According to rev-vdW-DF2, FeI₄Li (P2/m) (FM) has a formation energy of -0.7 eV/atom.
At the AM05 level, Lu₂SeSi (R-3m) shows a formation energy of -1.2 eV/atom.
According to r2SCAN+SOC, Ca₃CoO (Pm-3m) has a theoretical band gap Eg of 0.0 eV.
At the r2SCAN level, Ca₅Ga₂P₄ (Cmce) (under 2 GPa) shows a theoretical band gap Eg of 0.0 eV.
At the HSE06 level, Al5BNP3As2 (Pm) shows a formation energy of -0.5 eV/atom.
According to HSE06, AsNb₂Ni (P2₁/m) has a formation energy of -0.6 eV/atom.
According to PET-OMat-S (machine-learned potential), Co₅Cu₄ (I4/mmm) has a lowest zone-centre optic mode frequency (negative when imaginary) of 129.4 cm-1.
At the Stillinger-Weber (force field) level, HgCd3STe3 (R3m) shows a GH of 21.29 GPa, a Young's modulus (Voigt–Reuss–Hill average) of 55.41 GPa, an elastic tensor component C11 of 76.91 GPa, an elastic tensor component C12 of 32.27 GPa, an elastic tensor component C13 of 29.79 GPa and an elastic tensor component C33 of 81.28 GPa.
According to r2SCAN, ordered TaMn₂Ge₀.₅Si₀.₅ (P4/mmm) (remark: doubtful: it relaxed to a cell whose proportions differ from the given one's by over 8%) has an electronic density of states near the Fermi level (within about 0.2 eV) of 0.593 states/eV per atom, a degree of spin polarisation around EF of 3.66 %, a GH of 68.21 GPa, a Young's modulus (Voigt–Reuss–Hill average) of 144.4 GPa, an elastic tensor component C11 of 123.1 GPa and an elastic tensor component C12 of -13.39 GPa.
At the HSE06 level, Cd₂HgMg₃Se₆ (P3m1) shows an average electron effective mass of 0.14 m_0.
At the r2SCAN level, HfN₄Ti₂V (R3m) (+1.5% biaxial strain parallel to (0001)) shows a length of lattice vector a of 3.091 Å, a c of 29.09 Å, a density of 7.888 g/cm³, a mean nearest-neighbour distance of 2.146 Å, a minimum distance from V to its nearest neighbors of 2.117 Å and a longest V bond length in the first coordination shell of 2.144 Å.
According to MS0, CrI₆LiRb₂ (P-3m1) has a hole effective mass mh* harmonically averaged over directions of 0.894 m_0 and a maximum site-projected spin moment of 3.007 μB.
According to r2SCAN, GaI₆W (F-43m) has a density of 4.934 g/cm³, a mean nearest-neighbour distance of 2.861 Å, a length of lattice vector a of 11.10 Å and an I-site bond distance averaged over the first neighbor shell of 2.710 Å.
According to MACE-MPA-0 (machine-learned potential), Ge₃S₂Sn₃Te₄ (Pm) has a mean atomic volume of 29 A^3/atom.
According to LDA, Zr2I5Cl (Amm2) has a formation energy of -1.5 eV/atom.
According to PBEsol, AlFeMn (I4mm) has a mean atomic volume of 11 A^3/atom.
At the r2SCAN level, GeNiPtSi (Pm) shows an electronic density of states near the Fermi level (within about 0.2 eV) of 0.254 states/eV per atom.
At the rev-vdW-DF2 level, C₄H₆O₂ (P2₁/c) shows a theoretical lowest direct bandgap of 5.016 eV.
According to PET-OMat-S (machine-learned potential), TaTi₅ (Amm2) has a K0 of 116 GPa.
At the PET-OMat-S (machine-learned potential) level, AlFeIrNi (Pmmm) shows a lowest zone-centre optic mode frequency (negative when imaginary) of 119.4 cm-1.
At the MACE-MPA-0 (machine-learned potential) level, AgIr₄Ni₃ (P-4m2) shows an elastic tensor component C44 of 112.8 GPa, a Voigt-Reuss-Hill Poisson ratio ν_VRH of 0.315, an aggregate compressional wave velocity VP of 4.865 km/s, a transverse sound velocity vt of the polycrystalline aggregate of 2.528 km/s and a Debye temperature (elastic) of 352.8 K.
At the PBEsol level, Pt8SbP2 (C2/m) (remark: without LO-TO splitting) shows an ω_max(Γ) of 385 cm-1.
At the MACE-MPA-0 (machine-learned potential) level, Co₃FePd (P1) (P1 atomic arrangement) shows an energy relative to the Cm ordering of -6.352 meV/atom.
According to r2SCAN+D3(BJ), ordered SnZrSe₃.₅Te₀.₅ (Pm) has a density of 5.611 g/cm³, a mean nearest-neighbour distance of 2.705 Å, a length of lattice vector a of 6.801 Å, a b lattice parameter of 3.789 Å, a c of 12.64 Å and an interaxial angle β in the conventional cell of 91.23 °.